DFT results

H4K2Li2Pd [I4/mmm]; DFT (r2SCAN); formation energy -0.3 eV atom⁻¹
CaThSi2Se6 [R3]; rev-vdW-DF2; formation energy -1.1 eV atom⁻¹
BaNaP2Sc [I-4m2]; HSEsol; formation energy -1.0 eV atom⁻¹
cubic F10KY3; DFT (r2SCAN); formation energy -4.3 eV atom⁻¹
CdNa2S2 [I4_1/acd]; DFT (r2SCAN); formation energy -0.8 eV atom⁻¹
AlNaRb2Sb2 [Ibam]; DFT-PBE; formation energy -0.5 eV atom⁻¹
F12K2Mn5 [R-3]; r2SCAN+U; formation energy -3.0 eV atom⁻¹
HfSiS [P4/nmm], no spin; DFT (r2SCAN); formation energy -1.3 eV atom⁻¹
Mn2O5V [C2/c]; r2SCAN+U; formation energy -2.2 eV atom⁻¹
Co2Ge2Y [I4/mmm]; DFT-PBE; formation energy -0.6 eV atom⁻¹
Ho3Ta2B10 [P6/mmm]; DFT-PBE; formation energy -0.7 eV atom⁻¹
O6Pt2Rh [Pnnm]; DFT (r2SCAN); formation energy -0.7 eV atom⁻¹